DFT results

## Mn2InSbO6 (space group R3, No. 146), elements: metals
r2SCAN+U results
minimum site-exchange energy of two unlike atoms: 0.18 eV

## CsMgBi (space group P6_3/mmc, No. 194)
r2SCAN+rVV10 results
minimum site-exchange energy of two unlike atoms: 1.98 eV

## gadolinium titanium tantalate (space group P2_1/c, No. 14), elements: metals
DFT (r2SCAN) results
minimum site-exchange energy of two unlike atoms: 0.10 eV

## KNbTe2 (space group P21/m)
r2SCAN+rVV10 results
minimum site-exchange energy of two unlike atoms: 2.35 eV

## yttrium dialuminide (space group P6/mmm, No. 191), elements: metals
DFT (r2SCAN) results
minimum site-exchange energy of two unlike atoms: 3.44 eV

## MnInO(BO3) (space group Pnma), elements: metals
r2SCAN+U results
minimum site-exchange energy of two unlike atoms: 0.26 eV

## OsAsP (space group Pmn2_1, No. 31), elements: metals
DFT (r2SCAN) results
minimum site-exchange energy of two unlike atoms: 6.13 eV

## Y4N2Te3 (space group C2/m, No. 12), elements: metals
DFT (r2SCAN) results
minimum site-exchange energy of two unlike atoms: 5.47 eV

## TiTc (space group Pm-3m), elements: metals
DFT (r2SCAN) results
minimum site-exchange energy of two unlike atoms: 0.82 eV

## Ti8Co15Si8 (space group F-43m, No. 216), elements: metals
DFT (r2SCAN) results
minimum site-exchange energy of two unlike atoms: 2.40 eV

## GeOsSe (space group Pmn21), elements: metals
r2SCAN+rVV10 results
minimum site-exchange energy of two unlike atoms: 5.11 eV

## lead bismuth niobate (space group Cmc2_1, No. 36), elements: metals
DFT (r2SCAN) results
minimum site-exchange energy of two unlike atoms: 0.20 eV

## Mn2Ga5 (space group P4/mbm), elements: metals
DFT (r2SCAN) results
minimum site-exchange energy of two unlike atoms: 1.65 eV

## brownmillerite-type Sr2In2O5
DFT (r2SCAN) results
minimum site-exchange energy of two unlike atoms: 1.72 eV

## SrSi (space group P212121), elements: metals
DFT (r2SCAN) results
remark: another defect is cheaper
minimum site-exchange energy of two unlike atoms: 3.56 eV

## NaBaZrSbO6 (space group R-3, No. 148)
DFT (r2SCAN) results
minimum site-exchange energy of two unlike atoms: 0.29 eV

## Aurivillius-phase calcium bismuth titanate (space group Cmc2_1, No. 36), elements: metals
DFT (r2SCAN) results
minimum site-exchange energy of two unlike atoms: 0.18 eV

## WTeS (space group P6_3mc, No. 186), elements: metals
DFT (r2SCAN) results
minimum site-exchange energy of two unlike atoms: 6.94 eV

## KTaTe2 (space group P6_3/mmc, No. 194), elements: metals
r2SCAN+rVV10 results
minimum site-exchange energy of two unlike atoms: 4.88 eV

## Co5Al4Si (space group P4/mmm)
DFT (r2SCAN) results
minimum site-exchange energy of two unlike atoms: -0.24 eV

## strontium monogermanide (space group Pnma, No. 62)
DFT (r2SCAN) results
remark: another defect is cheaper
minimum site-exchange energy of two unlike atoms: 3.49 eV

## CuZnScO3 (space group R3m, No. 160), elements: metals
hybrid DFT (HSE06) results
minimum site-exchange energy of two unlike atoms: 1.24 eV

## CuInTiS3 (space group Cmcm), elements: metals
DFT (r2SCAN) results
minimum site-exchange energy of two unlike atoms: 1.29 eV

## orthorhombic silver indium sulfide
hybrid DFT (HSE06) results
minimum site-exchange energy of two unlike atoms: 1.25 eV